Q: What does r2SCAN+rVV10 give for ScGaO3 (space group Pna21)?
A: The total magnetic moment per atom is 0.0 μB per atom.

Task: estimate the r2SCAN+rVV10 result for BaLaAlO₄ (space group P2₁2₁2₁).
Answer: total magnetic moment per atom 0.0 μB per atom

Task: estimate the r2SCAN result for ScCu2Al (space group Fm-3m).
Answer: total magnetic moment per atom 0.0 μB per atom

Task: estimate the r2SCAN result for YVO₂(SeO₃)₂ (space group P2₁/c).
Answer: total magnetic moment per atom 0.0 μB per atom

Q: What does HSE06+D3 give for IrPTe (space group Pbca)?
A: The total magnetic moment per atom is 0.0 μB per atom.

Task: estimate the r2SCAN result for BaSm₂PtO₅ (space group P4/mbm) (remark: 4f moments left out).
Answer: total magnetic moment per atom 0.0 μB per atom

Task: estimate the r2SCAN result for Zr9W4Fe (space group P63/mmc).
Answer: total magnetic moment per atom 0.0 μB per atom

Task: estimate the BEEF-vdW result for Sm₃AlS₆ (space group Cmc2₁) (remark: 4f moments left out).
Answer: total magnetic moment per atom 0.0 μB per atom

Q: What does r2SCAN give for MgZnSiTe₄ (space group I4̄)?
A: The total magnetic moment per atom is 0.0 μB per atom.

Q: What does r2SCAN give for heazlewoodite-type nickel subselenide?
A: The total magnetic moment per atom is 0.0 μB per atom.

Q: What does HSE06 give for KZn₄Sb₃O₁₂ (space group R3)?
A: The total magnetic moment per atom is 0.0 μB per atom.

Task: estimate the HSE06 result for Ga₂MoO₆ (space group P4₂/mnm).
Answer: total magnetic moment per atom 0.0 μB per atom

Task: estimate the HSEsol result for Ba₄P₂O (space group P2₁/c).
Answer: total magnetic moment per atom 0.0 μB per atom

Task: estimate the r2SCAN+U result for MgV4O9 (space group P4/n).
Answer: total magnetic moment per atom 0.0 μB per atom

Task: estimate the r2SCAN+rVV10 result for NiBSe₃ (space group C2/m).
Answer: total magnetic moment per atom 0.0 μB per atom

Task: estimate the r2SCAN result for MgTi₄Co₅ (space group R3̄m).
Answer: total magnetic moment per atom 0.3 μB per atom